Computed values

At the r²SCAN+U and HSE06 level, BaVF5 in C2/c shows an electronic contribution to the dielectric constant of 2.11, an ionic permittivity of 4.36, a real part of the refractive index of 1.45, an optical anisotropy Δn of 0.036, a below-gap reflectance of 0.034 and an optical polarizability of 8.16 Å³ per formula unit.

According to HSE06 + SOC, hole-type charge carriers in Al2 As1 P1 in P4̄m2 has a Seebeck coefficient (1e+18 cm⁻³ doping, 600 K) of 636 μV K⁻¹, a Seebeck coefficient (1e+19 cm⁻³ doping, 600 K) of 440 μV K⁻¹, a Seebeck coefficient (1e+20 cm⁻³ doping, 600 K) of 252 μV K⁻¹ and a Seebeck coefficient (1e+21 cm⁻³ doping, 600 K) of 106 μV K⁻¹.

At the r²SCAN + SOC level, holes in PKU-5 (Al4B6O15) shows a Seebeck coefficient (1e+18 cm⁻³ doping, 300 K) of 732 μV K⁻¹, a Seebeck coefficient (1e+19 cm⁻³ doping, 300 K) of 534 μV K⁻¹, a Seebeck coefficient (1e+20 cm⁻³ doping, 300 K) of 335 μV K⁻¹ and a Seebeck coefficient (1e+21 cm⁻³ doping, 300 K) of 138 μV K⁻¹.

According to r2SCAN, Ga2 Mg2 N4 Sr1 in Cm (remark: signs depend on the cell's orientation) has an ionic contribution to the electro-optic coefficient r11 of -1.48 pm/V, an ionic contribution to the electro-optic coefficient r31 of -1.16 pm/V, an ionic contribution to the electro-optic coefficient r53 of -0.86 pm/V, an ionic contribution to the electro-optic coefficient r62 of 1.03 pm/V, an ionic contribution to the electro-optic coefficient r33 of 0.87 pm/V and an ionic contribution to the electro-optic coefficient r21 of -0.09 pm/V.

At the r²SCAN + SOC level, cubic antiperovskite copper palladium nitride (remark: The undoped crystal's own electrons and holes change the coefficient by 10 μV/K or more up to 10²⁰ per cm³ at 300 K, up to 10²¹ at 600 K and up to 10²¹ at 900 K, and the second set's often at heavier doping and lower temperature too. Those values, of which some even have their sign reversed, hang on the overlap, and on giving electrons and holes the same relaxation time. r2SCAN can close a real gap. HSE06 gives these bands no gap) shows an intrinsic carrier concentration at 300 K of 1.1e+20 per cm³, an intrinsic carrier concentration at 600 K of 2.1e+20 per cm³ and an intrinsic carrier concentration at 900 K of 3.6e+20 per cm³.

At the r2SCAN level, Nb4Mo3Ru in Pmmm shows a plasma frequency along the a axis of 6.2 eV, an ωp (E ∥ b) of 6.2 eV and a ħω_p,c of 5.5 eV.

According to r²SCAN and PBEsol+U, Cr1 Ge1 O6 Pd1 in P4₂nm has a static dielectric constant κ of 25.

At the r2SCAN level, perovskite gadolinium scandate shows a specific heat capacity at 300 K of 0.404 J/g·K.